DFT results

## NbRh in Pmma
BLYP results
DOS within ~0.4 eV of EF: 0.913 states/eV per atom

## Sr8In2P in P-1, neutral Sr vacancy (7-fold site), 33-atom cell
hybrid DFT (HSE06) results
DOS within ~0.4 eV of EF: 0.698 states/eV per atom

## C15 ZrMo2 in Fd-3m, neutral Zr vacancy, 24-atom cell
DFT (PBEsol) results
DOS within ~0.4 eV of EF: 0.848 states/eV per atom

## monoclinic Nb2TiSnS8 in C2
vdW-DF3-opt2 results
DOS within ~0.4 eV of EF: 0.438 states/eV per atom